According to ωB97X-D3(BJ), gaseous Sb(NEtMe)2(OH)⁺ (doublet, cation of: bis(ethylmethylamido)(hydroxo)antimony) has a shortest center-to-ligand Sb-N distance of 1.951 Å, a longest centre–ligand distance r_max(Sb–N) of 2.221 Å, a distance between the antimony and oxygen atoms of 1.933 Å, a ∠N–Sb–N of 91 °, a N-Sb-O bond angle (min.) of 87 ° and a largest nitrogen–antimony–oxygen bond angle of 95 °.